Calculated properties

We ran r²SCAN+rVV10 on Sc2OsZn intermetallic [Fm-3m] and found that its shear modulus is 53 GPa and its Young's modulus is 140 GPa.
When Cu2ZnGeTe4 [I-42m] is calculated with r²SCAN+rVV10, the shear modulus is 26 GPa and the Young's modulus is 68 GPa.